First-principles data

* tetragonal Ag₂CdInLa (space group P4/mmm): r2SCAN atomic volume 24.6 Å^3/atom
* Ti2NiAl3 (space group P63/mmc): HSE06 (remark: doubtful) atomic volume 14.8 Å^3/atom
* orthorhombic Cd₂HgTe₃ (space group Cmc2₁): HSE06 atomic volume 35.4 Å^3/atom
* cubic MnRhTe (space group F4̄3m): PET-OMat-S (machine-learned potential) atomic volume 19.6 Å^3/atom
* monoclinic CdCsKO₄Pb (space group P2/m): MACE-MPA-0 (machine-learned potential) atomic volume 17.7 Å^3/atom
* monoclinic Co₅Rh₃ (space group P2/m): SevenNet-0 (machine-learned potential) atomic volume 12.1 Å^3/atom
* monoclinic AlB₂MoNi (space group C2/m): r2SCAN atomic volume 10.5 Å^3/atom
* triclinic As₂GaInORb₂ (space group P1): PBEsol atomic volume 25.6 Å^3/atom
* tetragonal Ca₆Cu₂N₄OS (space group I4/mmm): r2SCAN atomic volume 16.3 Å^3/atom
* cubic ordered NbMnRuAl₀.₇₅Ga₀.₂₅ (space group P4̄3m): MACE-MPA-0 (machine-learned potential) atomic volume 14.5 Å^3/atom
* monoclinic ordered Hf₂.₅Zr₀.₅O (space group C2): PBEsol atomic volume 16.8 Å^3/atom
* trigonal Al₂GaN₃ (space group P31m): r2SCAN atomic volume 10.7 Å^3/atom